Relaxed structures from a DFT study of the step Me* + H* → CH4 (earlier: CH4 dissociates at a bond to H) on bare Ir(111)

They can include metastable forms, forms that only their symmetry keeps from distorting, and reference structures, such as a clean host or a free molecule. Many lattices were held, and may come from another functional. Learned potentials proposed many of the starting structures, and made any amorphous part.

A slab (1 C, 4 H and 64 Ir atoms), relaxed in r2SCAN+rVV10 with the first 32 atoms held:
69
Lattice="10.8437 0 0 -5.4218 9.3909 0 0 0 19" pbc="T T F"
Ir 0 1.565 4.75
Ir 2.711 1.565 4.75
Ir 5.422 1.565 4.75
Ir 8.133 1.565 4.75
Ir -1.356 3.913 4.75
Ir 1.356 3.913 4.75
Ir 4.066 3.913 4.75
Ir 6.777 3.913 4.75
Ir -2.711 6.261 4.75
Ir 0 6.261 4.75
Ir 2.711 6.261 4.75
Ir 5.422 6.261 4.75
Ir -4.066 8.608 4.75
Ir -1.356 8.608 4.75
Ir 1.356 8.608 4.75
Ir 4.066 8.608 4.75
Ir 1.356 0.783 6.964
Ir 4.066 0.783 6.964
Ir 6.777 0.783 6.964
Ir 9.488 0.783 6.964
Ir 0 3.13 6.964
Ir 2.711 3.13 6.964
Ir 5.422 3.13 6.964
Ir 8.133 3.13 6.964
Ir -1.356 5.478 6.964
Ir 1.356 5.478 6.964
Ir 4.066 5.478 6.964
Ir 6.777 5.478 6.964
Ir -2.711 7.826 6.964
Ir 0 7.826 6.964
Ir 2.711 7.826 6.964
Ir 5.422 7.826 6.964
Ir 0.012 0.006 9.158
Ir 2.714 0.014 9.175
Ir 5.422 0 9.154
Ir -1.341 2.346 9.16
Ir 1.372 2.349 9.193
Ir 4.056 2.339 9.174
Ir 6.777 2.344 9.157
Ir -2.701 4.689 9.159
Ir 0.011 4.685 9.167
Ir 2.709 4.681 9.166
Ir 5.417 4.684 9.162
Ir -4.059 7.045 9.156
Ir -1.348 7.039 9.161
Ir 1.36 7.035 9.155
Ir 4.067 7.034 9.157
Ir 2.716 9.388 9.153
Ir -0.02 1.551 11.339
Ir 5.44 1.559 11.336
Ir 8.133 1.561 11.339
Ir -1.369 3.91 11.34
Ir 4.084 3.921 11.336
Ir 6.78 3.912 11.341
Ir -2.711 6.258 11.341
Ir -0.002 6.269 11.339
Ir 2.719 6.269 11.337
Ir 5.428 6.259 11.343
Ir -4.074 8.596 11.335
Ir -1.34 8.591 11.333
Ir 1.362 8.607 11.338
Ir 4.069 8.604 11.338
Ir 1.354 3.926 11.416
Ir 2.724 1.548 11.458
H 1.306 3.975 13.005
C 2.745 1.475 13.574
H 3.238 0.562 13.91
H 1.716 1.495 13.939
H 3.286 2.346 13.948

A slab (1 C, 4 H and 64 Ir atoms), relaxed in rev-vdW-DF2 with the first 32 atoms held:
69
Lattice="10.8437 0 0 -5.4218 9.3909 0 0 0 19" pbc="T T F"
Ir 0 1.565 4.75
Ir 2.711 1.565 4.75
Ir 5.422 1.565 4.75
Ir 8.133 1.565 4.75
Ir -1.356 3.913 4.75
Ir 1.356 3.913 4.75
Ir 4.066 3.913 4.75
Ir 6.777 3.913 4.75
Ir -2.711 6.261 4.75
Ir 0 6.261 4.75
Ir 2.711 6.261 4.75
Ir 5.422 6.261 4.75
Ir -4.066 8.608 4.75
Ir -1.356 8.608 4.75
Ir 1.356 8.608 4.75
Ir 4.066 8.608 4.75
Ir 1.356 0.783 6.964
Ir 4.066 0.783 6.964
Ir 6.777 0.783 6.964
Ir 9.488 0.783 6.964
Ir 0 3.13 6.964
Ir 2.711 3.13 6.964
Ir 5.422 3.13 6.964
Ir 8.133 3.13 6.964
Ir -1.356 5.478 6.964
Ir 1.356 5.478 6.964
Ir 4.066 5.478 6.964
Ir 6.777 5.478 6.964
Ir -2.711 7.826 6.964
Ir 0 7.826 6.964
Ir 2.711 7.826 6.964
Ir 5.422 7.826 6.964
Ir 0.011 0.006 9.172
Ir 2.713 0.014 9.19
Ir 5.421 0 9.169
Ir -1.343 2.346 9.174
Ir 1.371 2.349 9.208
Ir 4.055 2.34 9.189
Ir 6.776 2.345 9.171
Ir -2.702 4.69 9.174
Ir 0.01 4.686 9.182
Ir 2.708 4.683 9.181
Ir 5.417 4.686 9.175
Ir -4.06 7.044 9.17
Ir -1.35 7.04 9.176
Ir 1.359 7.036 9.17
Ir 4.067 7.036 9.172
Ir 2.715 9.389 9.168
Ir -0.02 1.552 11.368
Ir 5.437 1.56 11.365
Ir 8.131 1.562 11.367
Ir -1.369 3.91 11.37
Ir 1.353 3.926 11.441
Ir 4.081 3.921 11.364
Ir 6.778 3.913 11.37
Ir -2.713 6.259 11.37
Ir -0.003 6.27 11.367
Ir 2.717 6.27 11.366
Ir 5.427 6.26 11.372
Ir -4.075 8.598 11.364
Ir -1.342 8.593 11.362
Ir 1.36 8.608 11.367
Ir 4.067 8.605 11.367
Ir 2.722 1.55 11.491
H 1.3 3.982 13.045
C 2.739 1.478 13.617
H 3.239 0.558 13.952
H 1.703 1.495 13.982
H 3.284 2.357 13.992

A slab (1 C, 4 H and 64 Ir atoms), relaxed in PBEsol with the first 32 atoms held:
69
Lattice="10.8437 0 0 -5.4218 9.3909 0 0 0 19" pbc="T T F"
Ir 0 1.565 4.75
Ir 2.711 1.565 4.75
Ir 5.422 1.565 4.75
Ir 8.133 1.565 4.75
Ir -1.356 3.913 4.75
Ir 1.356 3.913 4.75
Ir 4.066 3.913 4.75
Ir 6.777 3.913 4.75
Ir -2.711 6.261 4.75
Ir 0 6.261 4.75
Ir 2.711 6.261 4.75
Ir 5.422 6.261 4.75
Ir -4.066 8.608 4.75
Ir -1.356 8.608 4.75
Ir 1.356 8.608 4.75
Ir 4.066 8.608 4.75
Ir 1.356 0.783 6.964
Ir 4.066 0.783 6.964
Ir 6.777 0.783 6.964
Ir 9.488 0.783 6.964
Ir 0 3.13 6.964
Ir 2.711 3.13 6.964
Ir 5.422 3.13 6.964
Ir 8.133 3.13 6.964
Ir -1.356 5.478 6.964
Ir 1.356 5.478 6.964
Ir 4.066 5.478 6.964
Ir 6.777 5.478 6.964
Ir -2.711 7.826 6.964
Ir 0 7.826 6.964
Ir 2.711 7.826 6.964
Ir 5.422 7.826 6.964
Ir 0.011 0.006 9.144
Ir 5.421 0 9.141
Ir -1.342 2.346 9.146
Ir 6.776 2.345 9.144
Ir -2.702 4.69 9.145
Ir 5.417 4.685 9.147
Ir -4.06 7.045 9.142
Ir -1.35 7.04 9.147
Ir 1.359 7.036 9.143
Ir 4.067 7.035 9.144
Ir 2.715 9.389 9.141
Ir 2.713 0.015 9.163
Ir 1.371 2.349 9.179
Ir 4.055 2.339 9.162
Ir 0.009 4.686 9.153
Ir 2.708 4.683 9.153
Ir -0.022 1.551 11.314
Ir 5.44 1.559 11.311
Ir 8.132 1.562 11.314
Ir -1.37 3.91 11.314
Ir 4.083 3.922 11.311
Ir 6.779 3.913 11.315
Ir -2.713 6.258 11.315
Ir -0.003 6.27 11.313
Ir 2.717 6.27 11.312
Ir 5.427 6.259 11.316
Ir -4.076 8.596 11.31
Ir -1.341 8.592 11.309
Ir 1.36 8.608 11.312
Ir 4.068 8.604 11.312
Ir 2.722 1.549 11.422
Ir 1.352 3.927 11.376
H 1.309 3.975 12.974
C 2.74 1.479 13.528
H 3.239 0.559 13.871
H 1.703 1.498 13.898
H 3.285 2.359 13.907
